compound	case	functional	remark	theoretical mean energy of the Sb s level in the gap (above the valence band edge) [eV]	theoretical bottom of the Sb s level in the gap (above the valence band edge) [eV]	theoretical top of the Sb s level in the gap (above the valence band edge) [eV]	filling of the Sb s level in the gap [%]	share on Sb of the Sb s level in the gap [%]
InGaZnO4 (R3m) with Sb on 11.1% of the Ga sites (1.4×10²¹ cm⁻³)	crystal with Ga and Zn in separate layers, periodic array of neutral dopants, at the undoped r2SCAN lattice, site symmetry m, no spin-orbit coupling	LAK on r2SCAN geometries	not checked against measurements; another form is close in energy, and other methods may prefer it	1.75	1.42	1.87	100	31